When monoclinic potassium niobium hydride (K$_{3}$NbH$_{6}$) [P2$_{1}$/c, #14] is calculated with DFT-r2SCAN, the E$_{form}$ is -0.15 eV/atom. When HfSiP2N6 [C2/c] is calculated with DFT-r2SCAN, the E$_{form}$ is -1.03 eV/atom.